## Ca3STe2 in P-3m1
DFT (r2SCAN) results
ΔE_f: -2.05 eV atom⁻¹

## ZnGaPS in R3m
AFQMC results
cohesive energy: 3.468 eV atom⁻¹

## Y2GaAlN4 in P3m1
PET-OMAD-S (machine-learned potential) results
cell volume per atom: 14.3 Å³ per atom

## Y2MoAl3 in R-3m
DFT (r2SCAN) results
mass per unit volume: 4.888 g/cm3
average nearest-neighbor distance: 2.898 Å
unit cell dimension a: 5.580 Å
c: 13.40 Å
average Y-site bond length (16 nearest neighbors): 3.287 Å